First-principles data

compound; system; theory; remark; core-level Mo 3d5/2 binding energy (from the Fermi level, calibrated to one measured line) [eV]; core-level Mo 3d5/2 binding-energy shift (relative to the substrate's own line) [eV]
clean Mo(110) surface; "surface Mo atom (bonded to 10 Mo, and to Cl of the adsorbate; level with the adsorbate-free surface's top heavy atom; one of 6 alike) beside reacted SiHCl3 (split into SiH (on Mo) and 3 × Cl (on Mo)), adsorbate coverage of 0.89 per nm²"; RPBE ΔSCF on r2SCAN+rVV10 geometries; "its lab check passed, but had no case like this; other products may be lower"; 227.71; -0.19